film of hexagonal WN(0001) on orthorhombic BiTaO4(010); r2SCAN+rVV10 with HSE06 band edges (remark: this method failed a lab check: a barrier's change between two metals on one substrate); electron injection barrier: 1.96 eV; hole injection barrier: 2.25 eV
YLuO3–PbSnO3 heterointerface on a (001) LaLuO3 substrate; a dielectric-dependent hybrid with spin–orbit coupling (remark: this method failed a lab check: barrier for electrons); conduction band offset (PbSnO3 relative to YLuO3): -3.057 eV